compound; space group; system; theory; net magnetization [μB/atom]
AgMnInS3; P1, triclinic; biaxially strained by -1% in the (001) plane; Hartree-Fock; 0.00
FeRuPt4; Cmmm, orthorhombic; -; HSEsol; 0.85